First-principles data

## trigonal hafnium oxide (HfO2) (P-3m1)
PBEsol+SOC results
computed band gap: 4.4 eV
experiment: HfO2 (phase not stated): band gap 5.9 eV